First-principles data

When an ultrathin sheet of ordered PtSe0.5S1.5 is calculated with PET-OMat-S (machine-learned potential), the frequency of the highest optical mode at Γ in the computed cell is 325.5 cm⁻¹.
We ran PBEsol on cubic ordered ZnSe0.75S0.25 (P-43m, no. 215) and found that its frequency of the highest optical mode at Γ in the computed cell is 286.7 cm⁻¹ and its ΔE_mix vs. F-43m ZnSe and F-43m ZnS is 7.270 meV atom⁻¹.
We ran PBEsol on cubic ordered PtAl1.5Ga0.5 (Pn-3m, no. 224) and found that its frequency of the highest optical mode at Γ in the computed cell is 313.6 cm⁻¹ and its ΔE_mix vs. Fm-3m PtGa2 and Fm-3m PtAl2 is -3.172 meV atom⁻¹.
We ran PET-MAD-S 1.6 (machine-learned potential) on Al8C3Ge3 (Cm) and found that its frequency of the highest optical mode at Γ in the computed cell is 766.7 cm⁻¹.
We ran r2SCAN on tetragonal Zr2NiPdSn2 (P-4m2, no. 115) and found that its frequency of the highest optical mode at Γ in the computed cell is 226.0 cm⁻¹ and its ΔE_mix vs. F-43m ZrNiSn and F-43m ZrPdSn is 10.14 meV atom⁻¹.
When monoclinic MgSnZn4O6 (Cm, no. 8) is calculated with SevenNet-l3i5 (machine-learned potential), the frequency of the highest optical mode at Γ in the computed cell is 514.0 cm⁻¹.
When AlIn2GaAs4 (P-42m) is calculated with LDA, the frequency of the highest optical mode at Γ in the computed cell is 341.8 cm⁻¹ and the ΔE_mix vs. P-43m In3GaAs4 and P-43m Al3GaAs4 is 8.042 meV atom⁻¹.
We ran rigid-ion Morse (force field) on monoclinic ordered Sn0.25Ge0.75O2 (P2/m, no. 10) and found that its frequency of the highest optical mode at Γ in the computed cell is 945.5 cm⁻¹.
We ran SevenNet-0 (machine-learned potential) on rhombohedral AgBiO2 (R-3m, no. 166) and found that its frequency of the highest optical mode at Γ in the computed cell is 463.9 cm⁻¹.
We ran PET-OMat-S (machine-learned potential) on orthorhombic CrGe2Se2S (Immm, no. 71) and found that its frequency of the highest optical mode at Γ in the computed cell is 204.5 cm⁻¹.
When LaLuB12 (Fm-3m) is calculated with PET-OMAD-S (machine-learned potential), the frequency of the highest optical mode at Γ in the computed cell is 1291 cm⁻¹.
We ran GFN1-xTB (tight binding) on AlGa3P4 (P-43m) and found that its frequency of the highest optical mode at Γ in the computed cell is 361.9 cm⁻¹ and its ΔE_mix vs. F-43m GaP and F-43m AlP is -34.49 meV atom⁻¹.
We ran MACE-MPA-0 (machine-learned potential) on GaN (R-3m) and found that its frequency of the highest optical mode at Γ in the computed cell is 474.5 cm⁻¹.
When Pb8SeS3Te4 (I4/mmm) is calculated with PET-MAD-S 1.6 (machine-learned potential), the frequency of the highest optical mode at Γ in the computed cell is 155.6 cm⁻¹.
We ran PET-OMat-S (machine-learned potential) on monoclinic HfTa2MoW2C6 (Pm, no. 6) and found that its frequency of the highest optical mode at Γ in the computed cell is 678.7 cm⁻¹.
We ran r2SCAN on tetragonal ordered Si0.75Ge0.25 (P-4m2, no. 115) and found that its frequency of the highest optical mode at Γ in the computed cell is 494.6 cm⁻¹ and its ΔE_mix vs. Fd-3m Si and Fd-3m Ge is 12.01 meV atom⁻¹.
When SnSiGeN4 (Pm) is calculated with r2SCAN, the frequency of the highest optical mode at Γ in the computed cell is 1008 cm⁻¹ and the ΔE_mix vs. Pm SnGe2N4 and Pm SnSi2N4 is -21.89 meV atom⁻¹.
When orthorhombic TaNb2AlCN3 (Pmm2, no. 25) is calculated with MACE-MPA-0 (machine-learned potential), the frequency of the highest optical mode at Γ in the computed cell is 549.1 cm⁻¹.
When monoclinic LiSn2As2 (C2/m, no. 12) is calculated with PET-MAD-S 1.6 (machine-learned potential), the frequency of the highest optical mode at Γ in the computed cell is 230.8 cm⁻¹.
We ran PET-OMat-S (machine-learned potential) on orthorhombic ordered Ta0.5Nb0.5Cr2C3 (Pmmm, no. 47) and found that its frequency of the highest optical mode at Γ in the computed cell is 654.8 cm⁻¹.
When tetragonal ordered HgTe0.5Se0.5 (P-4m2, no. 115) is calculated with LDA, the frequency of the highest optical mode at Γ in the computed cell is 182.3 cm⁻¹ and the ΔE_mix vs. F-43m HgSe and F-43m HgTe is 10.38 meV atom⁻¹.
When monoclinic GaIn2B5N8 (Pm, no. 6) is calculated with r2SCAN, the frequency of the highest optical mode at Γ in the computed cell is 1234 cm⁻¹.
We ran PBEsol on MoWO6 (P4mm) and found that its frequency of the highest optical mode at Γ in the computed cell is 1009 cm⁻¹.
When trigonal BaSr2ZrTi2O9 (P-3m1, no. 164) is calculated with PBEsol, the frequency of the highest optical mode at Γ in the computed cell is 824.7 cm⁻¹.